Computed values

Within MS0, RhAg4 in I4/m (-2.4% uniaxial strain along [001]) is found to have a DOS within ~0.2 eV of EF of 0.483 states/eV per atom, a ΔE vs. the undeformed cell of 1.978 meV per atom and an axial stress under uniaxial loading (tensile positive) of -1.498 GPa.
orthorhombic Al2In2As3N in Amm2, orthorhombic was studied in PBEsol, where its DOS within ~0.2 eV of EF equals 0.129 states/eV per atom.
Hg4S2SeTe in C2/m (on the lattice of Pb4S2SeTe) was studied in r2SCAN (remark: doubtful: a control may not isolate what it is meant to, or may not be quite as described), where its DOS within ~0.2 eV of EF equals 0.249 states/eV per atom.
Within r2SCAN, 1T-PtTe2 (under biaxial strain of -0.8% in the (0001) plane) is found to have a DOS within ~0.2 eV of EF of 0.367 states/eV per atom, an average band velocity magnitude at EF of 5.021 10⁵ m/s, a ΔE vs. the undeformed cell of 1.521 meV per atom and an average in-plane stress (tensile positive) of -1.201 GPa.
Within r2SCAN, monoclinic ordered Ge0.5Si1.5C3 in Cm, monoclinic (pressure: 5 GPa) is found to have a DOS within ~0.2 eV of EF of 0.140 states/eV per atom.
tetragonal Mo5Ti3 in P4mm, tetragonal was studied in AM05 (remark: doubtful), where its DOS within ~0.2 eV of EF equals 0.969 states/eV per atom.
tetragonal Hf2C in P4_2/mnm, tetragonal was studied in r2SCAN, where its DOS within ~0.2 eV of EF equals 0.497 states/eV per atom, its intraband plasma frequency ωp (isotropic average) equals 4.249 eV, its intraband plasma frequency ωp (E ∥ ab) equals 3.863 eV, its Drude ħω_p (c-axis component) equals 4.930 eV, its orientationally averaged ρλ figure of merit equals 13.18 10⁻¹⁶ Ω m² and its resistivity–mean free path product in the basal plane equals 16.02 10⁻¹⁶ Ω m².
Within HSEsol+SOC, Ca3IrAl3Si2 in P-62m (remark: doubtful) is found to have a DOS within ~0.2 eV of EF of 0.502 states/eV per atom.
Within r2SCAN, cubic FeTiBa2O6 in Fm-3m, cubic is found to have a DOS within ~0.2 eV of EF of 0.149 states/eV per atom, a spin polarization near the Fermi level of 99.86 % and a largest local magnetic moment (spin contribution) of 3.465 μB.
orthorhombic Mo5Ta3 in Amm2, orthorhombic was studied in PBEsol, where its DOS within ~0.2 eV of EF equals 0.543 states/eV per atom, its GH equals 103.5 GPa, its VRH-averaged elastic modulus E equals 273.4 GPa, its isotropic Poisson ratio (VRH) equals 0.321, its polycrystalline longitudinal sound velocity equals 5.450 km/s and its S-wave velocity of the polycrystalline material equals 2.801 km/s.
Within MS-B86bl, hexagonal In3Ag4Cu in P-6m2, hexagonal (remark: doubtful) is found to have a DOS within ~0.2 eV of EF of 0.378 states/eV per atom.
Within rMS-RPBEl, InGa3P2Sb2 in P3m1 (+3% biaxial strain in the (0001) plane, other dimensions held) is found to have a DOS within ~0.2 eV of EF of 0.042 states/eV per atom.
MgRuIrSn in F-43m was studied in PBEsol, where its DOS within ~0.2 eV of EF equals 0.379 states/eV per atom, its average band velocity magnitude at EF equals 6.823 10⁵ m/s, its GH equals 100.4 GPa, its VRH-averaged elastic modulus E equals 255.6 GPa, its C11 equals 295.3 GPa and its C12 equals 134.3 GPa.
orthorhombic CuAgLi in Imm2, orthorhombic was studied in PBEsol, where its DOS within ~0.2 eV of EF equals 0.270 states/eV per atom, its GH equals 28.62 GPa, its VRH-averaged elastic modulus E equals 76.77 GPa, its intraband plasma frequency ωp (isotropic average) equals 7.185 eV, its orientationally averaged ρλ figure of merit equals 9.794 10⁻¹⁶ Ω m² and its isotropic Poisson ratio (VRH) equals 0.341.
tetragonal NiCoScB2 in I-4m2, tetragonal (at the lattice parameters of YCoNiB2) was studied in r2SCAN+rVV10, where its DOS within ~0.2 eV of EF equals 0.426 states/eV per atom, its intraband plasma frequency ωp (isotropic average) equals 4.505 eV, its intraband plasma frequency ωp (E ∥ ab) equals 4.053 eV, its Drude ħω_p (c-axis component) equals 5.295 eV, its orientationally averaged ρλ figure of merit equals 11.96 10⁻¹⁶ Ω m² and its resistivity–mean free path product in the basal plane equals 14.36 10⁻¹⁶ Ω m².
rhombohedral TiW2Si2C5 in R3m, rhombohedral was studied in PBEsol, where its DOS within ~0.2 eV of EF equals 0.360 states/eV per atom.
Heusler InNi2Sc was studied in LDA, where its DOS within ~0.2 eV of EF equals 0.613 states/eV per atom and its average band velocity magnitude at EF equals 4.915 10⁵ m/s.
Within r2SCAN, orthorhombic NiRhMo2 in Pmmm, orthorhombic is found to have a DOS within ~0.2 eV of EF of 0.760 states/eV per atom, an average band velocity magnitude at EF of 3.586 10⁵ m/s, an intraband plasma frequency ωp (isotropic average) of 5.361 eV and an orientationally averaged ρλ figure of merit of 9.306 10⁻¹⁶ Ω m².
Within LDA, hexagonal Sn2Al3CoSc3 in P-62m, hexagonal is found to have a DOS within ~0.2 eV of EF of 0.331 states/eV per atom.
Within OFR2, hexagonal InNi2Mg in P6_3/mmc, hexagonal is found to have a DOS within ~0.2 eV of EF of 0.609 states/eV per atom.
orthorhombic Sc3Sb2Se in Immm, orthorhombic (-1.2% [100] uniaxial strain) was studied in r2SCAN, where its DOS within ~0.2 eV of EF equals 0.366 states/eV per atom, its ΔE vs. the undeformed cell equals 1.029 meV per atom and its axial stress under uniaxial loading (tensile positive) equals -1.197 GPa.
trigonal Ga2AgNi2 in P-3m1, trigonal (at the lattice parameters of Pt2AgGa2) was studied in LDA, where its DOS within ~0.2 eV of EF equals 0.533 states/eV per atom.
Within PBEsol, hexagonal CuNiY in P-6m2, hexagonal is found to have a DOS within ~0.2 eV of EF of 0.688 states/eV per atom, an average band velocity magnitude at EF of 3.970 10⁵ m/s, an intraband plasma frequency ωp (isotropic average) of 4.571 eV, an intraband plasma frequency ωp (E ∥ ab) of 4.825 eV, a Drude ħω_p (c-axis component) of 4.017 eV and an orientationally averaged ρλ figure of merit of 11.12 10⁻¹⁶ Ω m².
Within r2SCAN+rVV10, tetragonal PdRh in P4/mmm, tetragonal (at the lattice parameters of RhNi) is found to have a DOS within ~0.2 eV of EF of 1.154 states/eV per atom and an average band velocity magnitude at EF of 4.896 10⁵ m/s.
Within WC, Lu3RhNi2 in P4/mmm is found to have a DOS within ~0.2 eV of EF of 0.587 states/eV per atom.
Within HISS, tetragonal Zr2Ge in I4/mcm, tetragonal is found to have a DOS within ~0.2 eV of EF of 0.385 states/eV per atom, a GH of 105.0 GPa, a VRH-averaged elastic modulus E of 250.6 GPa, a C11 of 266.9 GPa, a C12 of 70.75 GPa and a C13 of 70.22 GPa.
CuGePS in R3m (+2.25% shear strain between [1-100] and [11-20]) was studied in r2SCAN+rVV10, where its DOS within ~0.2 eV of EF equals 0.048 states/eV per atom.
Ba2LaZrO6 in C2/m (-1.6% uniaxial strain along [010]) was studied in HSE06, where its DOS within ~0.2 eV of EF equals 0.813 states/eV per atom, its ΔE vs. the undeformed cell equals 1.689 meV per atom and its axial stress under uniaxial loading (tensile positive) equals -2.125 GPa.
cubic AlCuAuZr in F-43m, cubic (at the lattice parameters of ZrNiCuAl) was studied in HSE06, where its DOS within ~0.2 eV of EF equals 0.281 states/eV per atom.
rhombohedral Si3C in R3m, rhombohedral (pressure: 7.5 GPa) was studied in HSE06 (remark: doubtful: the result may owe much to the strain of another method's geometry), where its DOS within ~0.2 eV of EF equals 0.176 states/eV per atom and its average band velocity magnitude at EF equals 8.917 10⁵ m/s.
tetragonal NiFePt2Ca4N2 in I4/mmm, tetragonal (under biaxial strain of -0.8% in the (001) plane) was studied in PBEsol, where its DOS within ~0.2 eV of EF equals 0.366 states/eV per atom, its spin polarization near the Fermi level equals -9.50 %, its largest local magnetic moment (spin contribution) equals 1.282 μB, its ΔE vs. the undeformed cell equals 1.220 meV per atom and its average in-plane stress (tensile positive) equals -1.449 GPa.
Within rSCAN, CaAuSi in P-6m2 (on the lattice of SrAuSi) is found to have a DOS within ~0.2 eV of EF of 0.424 states/eV per atom and an average band velocity magnitude at EF of 7.112 10⁵ m/s.